First-principles data

Task: estimate the r²SCAN result for ordered Nb0.75Ta0.25N in P-6m2.
Answer: elastic constant C33 673.7 GPa, elastic constant C44 215.3 GPa, Poisson's ratio (Hill average) 0.235, longitudinal speed of sound in a polycrystal 7.919 km/s, transverse speed of sound in a polycrystal 4.658 km/s and elastic Debye temperature 698.8 K